According to the bands' velocities (r2SCAN, with PBEsol's spin-orbit correction), NaPt5Be4 [P4/mmm] has a plasma energy in r2SCAN, with any correction for spin-orbit coupling of 5.71 eV. According to the bands' velocities (r2SCAN, with PBEsol's spin-orbit correction), Sc3P2Te [No. 194] has a plasma energy in r2SCAN, with any correction for spin-orbit coupling of 3.04 eV.